Calculated properties

Formula; Symmetry; experiment; Theory; Result
CaMg3O4; Cmmm; -; r²SCAN0; "calculated E_g (direct) 7.27 eV; D_calc 3.57 g/cm³; E_hull (compound itself excluded from the hull) 106 meV atom⁻¹"
LaYO2(O2); P2_1/m; -; HSE06; calculated E_g (direct) 4.70 eV
Ba5P2O2; Ima2; -; HSE06; "calculated E_g (direct) 1.91 eV; bandgap calculated with spin–orbit coupling (SOC) 1.84 eV"
chalcopyrite CdGeP2; I-42d; band gap 1.8 eV (chalcopyrite, 298 K), band gap 1.72 eV (chalcopyrite, 298 K, direct), density 4.48 g/cm³ (chalcopyrite); HSE06+D3; "calculated E_g (direct) 1.95 eV; bandgap calculated with spin–orbit coupling (SOC) 1.94 eV; D_calc 4.74 g/cm³; E_hull (compound itself excluded from the hull) -30 meV atom⁻¹"